Simulation summary

Tb3CuSnSe7 (P63); r2SCAN+rVV10; ¹¹⁹Sn Mössbauer quadrupole splitting ΔE_Q 0.17 mm/s
K3NaSn3Se8 (P4/nbm); r2SCAN+rVV10; ¹¹⁹Sn Mössbauer quadrupole splitting ΔE_Q 1.16 mm/s